{"compound": "Al(CH₃)₂(a) → Al(CH₃)(a) + CH₃(a) on the ruthenium (101̄5) surface", "method": "harmonic transition-state theory on r2SCAN+rVV10//rev-vdW-DF2", "remark": "the same calculation in rev-vdW-DF2 missed its lab check on barriers", "log10 of the forward rate constant in s⁻¹ (200 °C)": 12.4, "log10 of the forward rate constant in s⁻¹ (300 °C)": 12.5, "log10 of the forward rate constant in s⁻¹ (400 °C)": 12.5, "log10 of the backward rate constant in s⁻¹ (300 °C, per site at unit coverages)": 7.6}
{"compound": "decomposition of surface-bound MoOCl₄ to surface-bound MoCl₄ and O on Mo(110) with 23.2 coadsorbed B atoms per nm²", "system": "1.12 nm² cell", "method": "harmonic transition-state theory on RPBE//rev-vdW-DF2", "remark": "an adsorbed state may be short-lived; an earlier saddle may be higher; may be too fast, as any rise to the separated fragments isn't counted", "log10 of the forward rate constant in s⁻¹ (200 °C)": 6.2, "log10 of the forward rate constant in s⁻¹ (300 °C)": 7.4, "log10 of the forward rate constant in s⁻¹ (400 °C)": 8.3}